Simulation summary

Q: What does DFT (PBE) give for Ni3FeB2 (Fmm2, No. 42) (+0.75% biaxial strain in the (100) plane)?
A: The maximum first-shell bond length around boron is 2.167 Å and the perpendicular strain ε_⊥ along the (100) normal is -0.717 %.

Q: What does revPBE+D3(BJ) give for a two-dimensional structure of AgP2BiSe6 (-1.5% biaxial strain in its plane)?
A: The calculated band gap is 1.49 eV.

Task: estimate the DFT (PBEsol) result for GeSi2C2 (R3m, No. 160).
Answer: a-axis lattice constant 3.206 Å, c 41.68 Å, ρ 4.103 g cm⁻³ and mean nearest-neighbor separation 1.960 Å

Task: estimate the DFT (PBE) result for NbP (Fm-3m, No. 225).
Answer: volume 16.4 Å³/atom